Calculated properties

Calculations on Ca6Bi3As [P21/c] with r²SCAN with spin–orbit coupling yield a valence-band spin splitting Δ_v of 0.00 meV, a spin-splitting parameter α of the valence band of 0.00 eV Å, a spin-orbit-induced spin splitting in the conduction band of 0.00 meV and a spin-splitting strength α in the conduction band of 0.00 eV Å.

Calculations on ordered ZrI₀.₅Br₂.₅ [Amm2] with r²SCAN with spin–orbit coupling yield a valence-band spin splitting Δ_v of 0.00 meV, a spin-splitting parameter α of the valence band of 0.07 eV Å and a spin-orbit-induced spin splitting in the conduction band of 0.00 meV.

With r²SCAN with spin–orbit coupling, we obtain for F₅InZr [C2/c] a valence-band spin splitting Δ_v of 0.00 meV, a spin-splitting parameter α of the valence band of 0.00 eV Å, a spin-orbit-induced spin splitting in the conduction band of 0.00 meV and a spin-splitting strength α in the conduction band of 0.00 eV Å.

Calculations on Li₂O₆PV [Pna2₁] with r²SCAN with spin–orbit coupling yield a valence-band spin splitting Δ_v of 0.00 meV and a spin-orbit-induced spin splitting in the conduction band of 0.00 meV.